Simulation summary

We ran MACE-MPA-0 (machine-learned potential) on SnSi₂GeO₈ (C2, No. 5) and found that its shear modulus (Hill average) is 24.59 GPa, its Young's modulus (Hill average) is 50.40 GPa and its highest zone-centre vibration of the computed cell is 1042 cm⁻¹.